Simulation summary

PBE+D3 run on SnSi₂S₂O₄ (P1, #1) (remark: doubtful) finished: CBM effective mass = 0.56 mₑ
DFT (PBEsol) run on La₂AlGaO₆ (R-3, #148) finished: CBM effective mass = 1.40 mₑ